Simulation summary

We ran PBEsol on BaAl$_2$Zr$_2$O$_8$ [No. 147] (remark: without LO-TO splitting) and found that its highest Γ-point phonon frequency is 952 1/cm. We ran rVV10 on C$_{18}$H$_{10}$Cl$_2$ [No. 2] (under 2 GPa) (remark: without LO-TO splitting) and found that its highest Γ-point phonon frequency is 3134 1/cm. We ran PET-OMat-S (machine-learned potential) on Fe$_2$Al [No. 164] (remark: without LO-TO splitting) and found that its highest Γ-point phonon frequency is 319 1/cm. We ran PET-OMAD-S (machine-learned potential) on AuPbAs [No. 198] (remark: without LO-TO splitting) and found that its highest Γ-point phonon frequency is 181 1/cm. We ran PET-OMat-S (machine-learned potential) on FePd$_6$Pt [No. 123] (remark: without LO-TO splitting) and found that its highest Γ-point phonon frequency is 213 1/cm. We ran PET-OMAD-S (machine-learned potential) on YZn$_2$Ga [No. 63] (remark: without LO-TO splitting) and found that its highest Γ-point phonon frequency is 219 1/cm. We ran r²SCAN on Mn$_2$NiSn [No. 123] (remark: without LO-TO splitting) and found that its highest Γ-point phonon frequency is 262 1/cm. We ran PBEsol on AuAlS2 [P42/m] (remark: doubtful: it relaxed to a cell whose proportions differ from the given one's by over 8%; without LO-TO splitting) and found that its highest Γ-point phonon frequency is 495 1/cm. We ran PBEsol on ScHfAs [No. 129] (remark: without LO-TO splitting) and found that its highest Γ-point phonon frequency is 243 1/cm. We ran PBEsol on Al$_6$NP$_4$As [No. 156] (remark: without LO-TO splitting) and found that its highest Γ-point phonon frequency is 685 1/cm. When FeIr$_6$Cu [No. 123] is calculated with PET-OMat-S (machine-learned potential) (remark: without LO-TO splitting), the highest Γ-point phonon frequency is 233 1/cm. We ran PBEsol on CsTlHg$_2$Sb$_2$ [No. 164] (remark: without LO-TO splitting) and found that its highest Γ-point phonon frequency is 133 1/cm. When TiCu$_2$Al [No. 123] is calculated with PBEsol (remark: without LO-TO splitting), the highest Γ-point phonon frequency is 289 1/cm. We ran PBEsol on RbLi₃Ta₄O₁₂ [Im-3, cubic] (remark: without LO-TO splitting) and found that its highest Γ-point phonon frequency is 864 1/cm. We ran PET-OMat-S (machine-learned potential) on LaFeGa5 [P4/mmm] (remark: not the ground state; without LO-TO splitting) and found that its highest Γ-point phonon frequency is 233 1/cm. We ran PET-OMat-S (machine-learned potential) on Ba2SrAu [Pmmn] (remark: without LO-TO splitting) and found that its highest Γ-point phonon frequency is 113 1/cm.